Calculated properties

Crystal  Space group  System  Theory  Work function [eV]
Li2SrAg2  I4/mmm, #139  (1 0 3)-oriented surface  r2SCAN meta-GGA  3.01